First-principles data

* Pd3Ni3Ge2Si (10-10) surface (P-62m), slab thickness = 16.1 Å: DFT-HSE06 calculated bandgap energy 0.00 eV